DFT results

formula, symmetry, method, remark, result
monoclinic Pb2GeF8, No. 12, HSE06, -, calculated least direct gap 6.23 eV
trigonal LiW2N4H3, No. 156, vdW-DF3-opt2, -, formation energy -0.6 eV per atom
rhombohedral LiLaPo2, No. 166, r2SCAN+rVV10, -, density 6.99 g/cm³; energy above competing phases 15 meV/atom; cohesive energy 4.01 eV/atom
orthorhombic LaSbS3, No. 62, r2SCAN, -, formation energy -1.4 eV per atom
K2HgSiSe4, I-42m, PET-OMAD, -, rise of pressure for each kelvin at fixed volume and 300 K by a learned potential 1.97 MPa/K
rhombohedral HfSnO3, No. 160, r2SCAN, -, calculated least direct gap 3.18 eV
tetragonal ZnZrTe, No. 129, r2SCAN+D4, the magnetic order is undecided, largest atomic moment 0.17 μB; magnetisation 0.07 T; size of the spin polarisation at Fermi level 14 %; lead of parallel spins over the best other order 2 meV per magnetic atom
tetragonal NbNi2Si2, No. 139, r2SCAN, -, "spin polarisation of the current, negative for the minority spin 0.0 %; lowest plasma frequency of any direction 3.35 eV; highest plasma frequency of any direction 4.32 eV; resistivity times mean free path 14.0 10⁻¹⁶ Ω m²; resistivity times mean free path, along the best axis 11.6 10⁻¹⁶ Ω m²; resistivity times mean free path, along the worst axis 15.7 10⁻¹⁶ Ω m²"